First-principles data

crystal, space group, case, theory, remark, result
1T-hafnium(IV) sulfide, "P-3m1, trigonal", Co atom occupying a Hf lattice site (CoHf), DD-RSH-CAM, less sure for a partly filled d or f shell; a charge may not be stable; this method missed its lab check, transition level above valence band (0/-1) 0.28 eV; transition level below conduction band (0/-1) 1.78 eV; transition level above valence band (-1/-2) 0.47 eV; transition level below conduction band (-1/-2) 1.59 eV
bixbyite lanthanum sesquioxide, -, "P atom occupying a La lattice site (PLa), at the 8a Wyckoff position with 6 O nearest neighbours, average distance 2.45 Å", HSE06, r2SCAN misplaces the host's 4f levels; the host's gap may be too narrow, transition level above valence band (+2/0) 3.38 eV; transition level below conduction band (+2/0) 1.57 eV
cubic aluminium arsenide, -, "defect pair of a Be atom occupying an Al lattice site and a vacancy on the As sublattice (BeAl–VAs), lowest-energy configuration for each charge state", r2SCAN, not checked against measurements, transition level above valence band (+2/0) 0.40 eV; pressure coefficient of the transition level's height above the valence band (+2/0) -88 meV/GPa; pressure coefficient of the transition level's depth below the conduction band (+2/0) 68 meV/GPa
beta-trisilicon tetranitride, -, "defect pair of a B atom occupying a Si lattice site and a vacancy on the N sublattice (BSi–VN), N site surrounded by 3 Si atoms averaging 1.73 Å away, m_tot(q = 0) = 0 μB, m_tot(q = -1) = 1 μB", HSE06, one charge is never the lowest (negative U), transition level above valence band (0/-1) 4.83 eV; transition level below conduction band (0/-1) 0.94 eV
calcium difluoride (CaF2), "Fm-3m, cubic", Pb atom occupying a Ca lattice site (PbCa), r2SCAN with HSE06 band edges, "spin-orbit coupling matters here, and is left out; an unsure finite-size correction; the host's gap may be too narrow", transition level above valence band (-2/-3) 8.66 eV; transition level below conduction band (-2/-3) 0.79 eV
sinoite (disilicon dinitride oxide), -, "Sc atom occupying a Si lattice site (ScSi), lowest-energy configuration for each charge state", r2SCAN, not checked against measurements, transition level above valence band (0/-1) 0.33 eV; pressure coefficient of the transition level's height above the valence band (0/-1) 15 meV/GPa; pressure coefficient of the transition level's depth below the conduction band (0/-1) 51 meV/GPa
2H-molybdenum(IV) selenide, -, Ce atom occupying a Mo lattice site (CeMo), G₀W₀@r2SCAN + r2SCAN+rVV10 relaxation energies, less sure for a partly filled d or f shell; not converged with the cell's size; not checked against measurements, transition level above valence band (-1/-2) 0.70 eV
hexagonal gallium mononitride, -, "defect pair of a Li atom occupying a Ga lattice site and a S atom occupying a N lattice site (LiGa–SN), spin-polarized, total moment 1 μB at charge state 0 and 0 μB at charge state -1", DD-r2SCAN, -, transition level above valence band (0/-1) 1.09 eV; transition level below conduction band (0/-1) 2.60 eV
cubic SrTiO3, Pm-3m, Gd on Sr's site, r2SCAN with HSE06 band edges + a hydrogenic model with r2SCAN's band mass, the host's gap is unsure; this method missed its lab check; 4f levels left out, transition level above valence band (+1/0) 3.33 eV; transition level below conduction band (+1/0) 0.00 eV
YAG (yttrium aluminium garnet), "Ia-3d, cubic", "Rh atom occupying an Al lattice site (RhAl), at the 16a Wyckoff position with 6 O nearest neighbours, average distance 1.92 Å", r2SCAN with HSE06 band edges, less sure for a partly filled d or f shell; a charge may not be stable; an unsure finite-size correction; the carriers may be the host's own; the host's gap may be too narrow, transition level above valence band (+3/+2) 0.24 eV; transition level below conduction band (+3/+2) 6.02 eV
zinc-blende ZnS, "F-43m, cubic", Pt atom occupying a Zn lattice site (PtZn), HSE06, "spin-orbit coupling matters here, and is left out; less sure for a partly filled d or f shell; the host's gap may be too narrow", transition level above valence band (+1/0) 0.78 eV; transition level below conduction band (+1/0) 2.60 eV; transition level above valence band (0/-1) 1.95 eV; transition level below conduction band (0/-1) 1.43 eV; transition level above valence band (-1/-2) 2.92 eV; transition level below conduction band (-1/-2) 0.45 eV
anatase TiO2, I41/amd, "Y on Ti's site, net spin 1 μB at charge 0 and 0 μB at charge -1", r2SCAN, the same atoms are lower as another defect; this method missed its lab check, transition level above valence band (0/-1) 0.26 eV; transition level below conduction band (0/-1) 2.26 eV
zinc-blende ZnTe, -, "defect pair of a vacancy on the Te sublattice and a vacancy on the Te sublattice (VTe–VTe), lowest-energy configuration for each charge state", DD-r2SCAN, the pair may not be bound; not checked against measurements, transition level above valence band (+4/+2) 0.24 eV; pressure coefficient of the transition level's height above the valence band (+4/+2) -152 meV/GPa; pressure coefficient of the transition level's depth below the conduction band (+4/+2) 257 meV/GPa
HfZrO4, Cmmm, Cu on Hf's site, G₀W₀@r2SCAN + r2SCAN relaxation energies, less sure for a partly filled d or f shell; the host's gap may be too narrow; a doubtful quasiparticle; not converged with the cell's size; not checked against measurements, transition level above valence band (-2/-3) 4.68 eV
InAl7N8, Cm, "Sc on In's site, an ordered alloy", DD-RSH-CAM, less sure for a partly filled d or f shell, transition level above valence band (+1/0) 0.27 eV; transition level below conduction band (+1/0) 4.95 eV
quartz (silicon(IV) oxide), "P3221, trigonal", "defect pair of a C atom occupying an O lattice site and a P atom occupying a Si lattice site (CO–PSi), spin-polarized, total moment 2 μB at charge state +1 and 1 μB at charge state 0", r2SCAN, this method missed its lab check, transition level above valence band (+1/0) 2.37 eV; transition level below conduction band (+1/0) 4.24 eV
diamond (carbon), -, "defect pair of a substitutional Ge dopant and a C self-interstitial (Ge_{C}–C_{i}), lowest-energy configuration for each charge state", r2SCAN, the spin is unsure, transition level above valence band (0/-1) 2.58 eV; pressure coefficient of the transition level's height above the valence band (0/-1) 0 meV/GPa; pressure coefficient of the transition level's depth below the conduction band (0/-1) 5 meV/GPa
amorphous SiBCN with 8% H and one added Ni atom, -, "ensemble mean over amorphous models, lowest-energy site in each", r2SCAN+rVV10 on r2SCAN geometries, not checked against measurements; the glass is a bond-switching model; the guest binds to a flaw of the glass in some cells; charge or spin leaves the guest in some cells; an electronic state is unsure, transition level above valence band (+2/+1) 0.85 eV
wurtzite aluminium nitride, -, "defect pair of a Si atom occupying an Al lattice site and a vacancy on the Al sublattice (SiAl–VAl), spin-polarized, total moment 3 μB at charge state +1 and 2 μB at charge state 0", DD-r2SCAN, the spin is unsure, transition level above valence band (+1/0) 1.91 eV; transition level below conduction band (+1/0) 4.73 eV
wurtzite InN, P63mc, Si on N's site, r2SCAN with HSE06 band edges + a hydrogenic model with r2SCAN's band mass, an unsure finite-size correction; this method missed its lab check, transition level above valence band (+2/+1) 0.66 eV; transition level below conduction band (+2/+1) 0.02 eV; transition level above valence band (+1/0) 0.67 eV; transition level below conduction band (+1/0) 0.01 eV
monoclinic gallium sesquioxide, -, "defect pair of a Ca atom occupying a Ga lattice site and a vacancy on the O sublattice (CaGa–VO), CN(Ga site) = 6 O at 2.00 Å on average, CN(O site) = 3 Ga at 1.87 Å on average, total moment 1 μ_B in the 0 charge state and 0 μ_B in the -1 charge state, using the metastable structure of the 0 charge state", DD-r2SCAN, one charge is never the lowest (negative U), transition level above valence band (0/-1) 3.02 eV; transition level below conduction band (0/-1) 2.52 eV
orthorhombic diantimony triselenide, -, "C atom occupying a Se lattice site (CSe), Wyckoff position 4c, coordinated by 3 Sb at an average distance of 2.87 Å", r2SCAN+rVV10 with HSE06 band edges, -, transition level above valence band (+4/+2) 0.40 eV; transition level below conduction band (+4/+2) 1.02 eV; transition level above valence band (+2/-2) 0.66 eV; transition level below conduction band (+2/-2) 0.76 eV
ordered Ga0.125Al0.875N, "Cm, monoclinic", "Au atom occupying a Ga lattice site (AuGa), ordered alloy", r2SCAN with HSE06 band edges, "spin-orbit coupling matters here, and is left out; less sure for a partly filled d or f shell; a charge may not be stable; the host's gap may be too narrow", transition level above valence band (+2/+1) 0.22 eV; transition level below conduction band (+2/+1) 5.01 eV
bixbyite diindium trioxide, -, "Ir atom occupying an In lattice site (IrIn), In site surrounded by 6 O atoms averaging 2.18 Å away, m_tot(q = +1) = 1 μB, m_tot(q = 0) = 0 μB", HISS, this method missed its lab check, transition level above valence band (+1/0) 2.56 eV; transition level below conduction band (+1/0) 0.98 eV
diamond cubic elemental silicon, -, "defect pair of a substitutional Ge dopant and a Si self-interstitial (Ge_{Si}–Si_{i}), net magnetization 1 μB (q = +1), 0 μB (q = 0), metastable geometry for q = +1", HSE06, it has rearranged away from the named sites; one charge is never the lowest (negative U), transition level above valence band (+1/0) 0.29 eV; transition level below conduction band (+1/0) 0.84 eV
wurtzite CdSe, P63mc, Bi on Cd's site, DD-RSH-CAM, "spin-orbit coupling matters here, and is left out; not converged with the cell's size; a charge may not be stable", transition level above valence band (+2/+1) 0.10 eV; transition level below conduction band (+2/+1) 2.00 eV
ordered Mg0.75Cd0.25Te, "P-43m, cubic", "Ag atom occupying a Mg lattice site (AgMg), ordered alloy", HSE06, "spin-orbit coupling matters here, and is left out; less sure for a partly filled d or f shell; the host's gap may be too narrow", transition level above valence band (+1/0) 0.13 eV; transition level below conduction band (+1/0) 2.62 eV; transition level above valence band (0/-1) 0.55 eV; transition level below conduction band (0/-1) 2.20 eV
rhombohedral dibismuth triselenide, "R-3m, rhombohedral", Pt interstitial (Pt_{i}), DD-RSH-CAM, "a lower state may be missing; spin-orbit coupling matters here, and is left out; less sure for a partly filled d or f shell; a charge may not be stable; this method missed its lab check", transition level above valence band (+4/+3) 0.01 eV; transition level below conduction band (+4/+3) 0.73 eV; transition level above valence band (+3/+2) 0.07 eV; transition level below conduction band (+3/+2) 0.68 eV
ferroelectric lithium metatantalate, -, Pt interstitial (Pt_{i}), HSE06, "a lower state may be missing; spin-orbit coupling matters here, and is left out; less sure for a partly filled d or f shell; a charge may not be stable; the host's gap is unsure; this method missed its lab check", transition level above valence band (0/-1) 4.91 eV; transition level below conduction band (0/-1) 0.52 eV; transition level above valence band (-1/-2) 4.99 eV; transition level below conduction band (-1/-2) 0.44 eV
zircon (ZrSiO4), -, Ce atom occupying a Si lattice site (CeSi), r2SCAN with HSE06 band edges + a polaron self-interaction correction, less sure for a partly filled d or f shell; a charge may not be stable; the host's gap may be too narrow; not checked against measurements, transition level above valence band (+1/0) 1.22 eV; transition level below conduction band (+1/0) 5.23 eV
cubic yttrium sesquioxide, "Ia-3, cubic", "N atom occupying an O lattice site (NO), net magnetization 1 μB (q = +4), 2 μB (q = +3), metastable geometry for q = +3", DD-r2SCAN, it has rearranged away from the named sites; one charge is never the lowest (negative U), transition level above valence band (+4/+3) 3.49 eV; transition level below conduction band (+4/+3) 3.32 eV
Ru atom inserted into amorphous TeO2, -, "ensemble mean over amorphous models, lowest-energy site in each", PBEsol on r2SCAN geometries, not checked against measurements; a learned potential made the glass, transition level above valence band (+4/+3) 0.92 eV; transition level above valence band (+3/+1) 1.10 eV; transition level above valence band (+1/0) 1.68 eV; transition level above valence band (0/-1) 1.89 eV